Calculated properties

- an isolated pair of neutral Na and Pt atoms, lowest electronic state found, spin-unrestricted: scalar-relativistic r2SCAN net number of unpaired spins (0.6 Å apart) 1, net number of unpaired spins (0.7 Å apart) 5, net number of unpaired spins (0.9 Å apart) 1, net number of unpaired spins (1 Å apart) 1, net number of unpaired spins (1.1 Å apart) 1, net number of unpaired spins (1.2 Å apart) 1
- two-atom system of uncharged Nb and Hg in free space, spin-polarized (unrestricted), lowest state found: scalar-relativistic MP2 (remark: unlike r2SCAN's) net number of unpaired spins (0.9 Å apart) 1
- two-atom system of uncharged Na and Y in free space, spin-polarized (unrestricted), lowest state found: scalar-relativistic r2SCAN (remark: spin-contaminated, so the true ground state's may differ) net number of unpaired spins (1 Å apart) 0.00, net number of unpaired spins (1.1 Å apart) 0.00, net number of unpaired spins (1.2 Å apart) 0.00, net number of unpaired spins (1.3 Å apart) 0.00, net number of unpaired spins (3 Å apart) 0.00
- two-atom system of uncharged As and Cs in free space, spin-polarized (unrestricted), lowest state found: scalar-relativistic CCSD(T) (remark: unlike r2SCAN's) net number of unpaired spins (0.7 Å apart) 0.00
- two-atom system of uncharged Os and Bi in free space, spin-polarized (unrestricted), lowest state found: scalar-relativistic Hartree-Fock (remark: unlike r2SCAN's) net number of unpaired spins (0.45 Å apart) 3, net number of unpaired spins (1 Å apart) 3, net number of unpaired spins (1.1 Å apart) 3, net number of unpaired spins (1.2 Å apart) 3, net number of unpaired spins (1.3 Å apart) 3, net number of unpaired spins (2.2 Å apart) 5
- two-atom system of uncharged He and Co in free space, spin-polarized (unrestricted), lowest state found: scalar-relativistic Hartree-Fock (remark: unlike r2SCAN's) net number of unpaired spins (1.2 Å apart) 3, net number of unpaired spins (1.3 Å apart) 3
- two-atom system of uncharged Ar and Cd in free space, spin-polarized (unrestricted), lowest state found: scalar-relativistic PBE0 (remark: the basis may hold a barely bound electron too tightly; unlike r2SCAN's) net number of unpaired spins (0.45 Å apart) 2
- two-atom system of uncharged Mg and Ti in free space, spin-polarized (unrestricted), lowest state found: scalar-relativistic r2SCAN net number of unpaired spins (0.45 Å apart) 0.00, net number of unpaired spins (0.5 Å apart) 0.00, net number of unpaired spins (0.6 Å apart) 0.00, net number of unpaired spins (0.7 Å apart) 0.00, net number of unpaired spins (0.8 Å apart) 0.00, net number of unpaired spins (0.9 Å apart) 4
- an isolated pair of neutral Al and Ti atoms, lowest electronic state found, spin-unrestricted: scalar-relativistic MP2 (remark: less sure, as one determinant describes the pair poorly; unlike r2SCAN's) net number of unpaired spins (0.8 Å apart) 1, net number of unpaired spins (1.1 Å apart) 5
- two-atom system of uncharged Mo and Sb in free space, spin-polarized (unrestricted), lowest state found: scalar-relativistic r2SCAN net number of unpaired spins (0.35 Å apart) 3, net number of unpaired spins (0.4 Å apart) 1, net number of unpaired spins (0.45 Å apart) 1, net number of unpaired spins (0.5 Å apart) 7, net number of unpaired spins (0.6 Å apart) 1, net number of unpaired spins (0.7 Å apart) 1
- two-atom system of uncharged K and Ru in free space, spin-polarized (unrestricted), lowest state found: scalar-relativistic r2SCAN net number of unpaired spins (0.6 Å apart) 1, net number of unpaired spins (0.7 Å apart) 1, net number of unpaired spins (0.8 Å apart) 1, net number of unpaired spins (0.9 Å apart) 1, net number of unpaired spins (1 Å apart) 1, net number of unpaired spins (1.1 Å apart) 1
- an isolated pair of neutral In and Au atoms, lowest electronic state found, spin-unrestricted: scalar-relativistic Hartree-Fock (remark: unlike r2SCAN's) net number of unpaired spins (0.45 Å apart) 2, net number of unpaired spins (0.6 Å apart) 2, net number of unpaired spins (1.5 Å apart) 2, net number of unpaired spins (1.6 Å apart) 2
- two-atom system of uncharged Cr and Mo in free space, spin-polarized (unrestricted), lowest state found: scalar-relativistic MP2 (remark: unlike r2SCAN's) net number of unpaired spins (0.4 Å apart) 0.00
- an isolated pair of neutral Li and Hf atoms, lowest electronic state found, spin-unrestricted: scalar-relativistic CCSD(T) (remark: unlike r2SCAN's) net number of unpaired spins (0.3 Å apart) 3, net number of unpaired spins (0.45 Å apart) 1, net number of unpaired spins (1.8 Å apart) 1
- two-atom system of uncharged O and Cd in free space, spin-polarized (unrestricted), lowest state found: scalar-relativistic r2SCAN net number of unpaired spins (0.5 Å apart) 0.00, net number of unpaired spins (0.6 Å apart) 0.00, net number of unpaired spins (0.7 Å apart) 0.00, net number of unpaired spins (0.8 Å apart) 0.00, net number of unpaired spins (0.9 Å apart) 0.00, net number of unpaired spins (1 Å apart) 0.00
- two-atom system of uncharged Si and Ti in free space, spin-polarized (unrestricted), lowest state found: scalar-relativistic LDA (remark: unlike r2SCAN's) net number of unpaired spins (0.3 Å apart) 4, net number of unpaired spins (1.3 Å apart) 0.00, net number of unpaired spins (2 Å apart) 0.00
- two-atom system of uncharged Pd and Re in free space, spin-polarized (unrestricted), lowest state found: scalar-relativistic r2SCAN (remark: spin-contaminated, so the true ground state's may differ) net number of unpaired spins (0.4 Å apart) 1, net number of unpaired spins (1.1 Å apart) 1
- two-atom system of uncharged Al and Sr in free space, spin-polarized (unrestricted), lowest state found: scalar-relativistic r2SCAN net number of unpaired spins (0.5 Å apart) 1, net number of unpaired spins (0.6 Å apart) 1, net number of unpaired spins (0.7 Å apart) 1, net number of unpaired spins (0.8 Å apart) 3, net number of unpaired spins (0.9 Å apart) 3, net number of unpaired spins (1 Å apart) 3
- two-atom system of uncharged He and Pt in free space, spin-polarized (unrestricted), lowest state found: scalar-relativistic r2SCAN net number of unpaired spins (0.8 Å apart) 0.00, net number of unpaired spins (0.9 Å apart) 0.00, net number of unpaired spins (1 Å apart) 0.00, net number of unpaired spins (1.1 Å apart) 0.00, net number of unpaired spins (1.2 Å apart) 0.00, net number of unpaired spins (1.3 Å apart) 0.00
- two-atom system of uncharged Na and Mo in free space, spin-polarized (unrestricted), lowest state found: scalar-relativistic r2SCAN net number of unpaired spins (1.1 Å apart) 3, net number of unpaired spins (1.2 Å apart) 3, net number of unpaired spins (1.3 Å apart) 3, net number of unpaired spins (1.4 Å apart) 3, net number of unpaired spins (1.5 Å apart) 3, net number of unpaired spins (1.6 Å apart) 5
- two-atom system of uncharged Sb and Pt in free space, spin-polarized (unrestricted), lowest state found: scalar-relativistic LDA (remark: unlike r2SCAN's) net number of unpaired spins (1.2 Å apart) 1
- an isolated pair of neutral Rh and Pt atoms, lowest electronic state found, spin-unrestricted: scalar-relativistic ωB97M-V (remark: unlike r2SCAN's) net number of unpaired spins (0.6 Å apart) 1, net number of unpaired spins (1.3 Å apart) 1
- two-atom system of uncharged Li and K in free space, spin-polarized (unrestricted), lowest state found: scalar-relativistic r2SCAN net number of unpaired spins (1.2 Å apart) 0.00, net number of unpaired spins (1.3 Å apart) 0.00, net number of unpaired spins (1.4 Å apart) 0.00, net number of unpaired spins (1.5 Å apart) 0.00, net number of unpaired spins (1.6 Å apart) 0.00, net number of unpaired spins (1.8 Å apart) 0.00
- two-atom system of uncharged Pd and Te in free space, spin-polarized (unrestricted), lowest state found: scalar-relativistic Hartree-Fock (remark: unlike r2SCAN's) net number of unpaired spins (0.35 Å apart) 4, net number of unpaired spins (0.5 Å apart) 2, net number of unpaired spins (0.7 Å apart) 2
- two-atom system of uncharged Kr and Tl in free space, spin-polarized (unrestricted), lowest state found: scalar-relativistic r2SCAN net number of unpaired spins (0.35 Å apart) 3, net number of unpaired spins (0.4 Å apart) 5, net number of unpaired spins (0.45 Å apart) 3, net number of unpaired spins (0.5 Å apart) 3, net number of unpaired spins (0.6 Å apart) 3, net number of unpaired spins (0.7 Å apart) 3
- two-atom system of uncharged S and Rb in free space, spin-polarized (unrestricted), lowest state found: scalar-relativistic r2SCAN net number of unpaired spins (1.1 Å apart) 1, net number of unpaired spins (1.2 Å apart) 1, net number of unpaired spins (1.3 Å apart) 1, net number of unpaired spins (1.4 Å apart) 1, net number of unpaired spins (1.5 Å apart) 1, net number of unpaired spins (1.6 Å apart) 1
- an isolated pair of neutral Mg and Ca atoms, lowest electronic state found, spin-unrestricted: scalar-relativistic LDA (remark: unlike r2SCAN's) net number of unpaired spins (0.125 Å apart) 0.00, net number of unpaired spins (0.15 Å apart) 0.00, net number of unpaired spins (0.8 Å apart) 2, net number of unpaired spins (0.9 Å apart) 2, net number of unpaired spins (1 Å apart) 2, net number of unpaired spins (2.2 Å apart) 2
- two-atom system of uncharged C and Ta in free space, spin-polarized (unrestricted), lowest state found: scalar-relativistic LDA (remark: unlike r2SCAN's) net number of unpaired spins (1 Å apart) 1
- two-atom system of uncharged Li and Cd in free space, spin-polarized (unrestricted), lowest state found: scalar-relativistic r2SCAN net number of unpaired spins (0.1 Å apart) 3, net number of unpaired spins (0.125 Å apart) 3, net number of unpaired spins (0.15 Å apart) 3, net number of unpaired spins (0.2 Å apart) 3, net number of unpaired spins (0.25 Å apart) 1, net number of unpaired spins (0.3 Å apart) 1
- two-atom system of uncharged Mo and In in free space, spin-polarized (unrestricted), lowest state found: scalar-relativistic ωB97M-V (remark: unlike r2SCAN's) net number of unpaired spins (2 Å apart) 3
- two-atom system of uncharged Mg and Mo in free space, spin-polarized (unrestricted), lowest state found: scalar-relativistic ωB97M-V (remark: unlike r2SCAN's) net number of unpaired spins (0.45 Å apart) 0.00, net number of unpaired spins (1.6 Å apart) 2, net number of unpaired spins (2 Å apart) 6
- Ti–Ti pair (neutral atoms, isolated), spin-polarized (unrestricted), lowest state found: scalar-relativistic ωB97M-V (remark: unlike r2SCAN's) net number of unpaired spins (1 Å apart) 2, net number of unpaired spins (1.1 Å apart) 2, net number of unpaired spins (1.2 Å apart) 2, net number of unpaired spins (1.3 Å apart) 2, net number of unpaired spins (1.4 Å apart) 2, net number of unpaired spins (1.5 Å apart) 2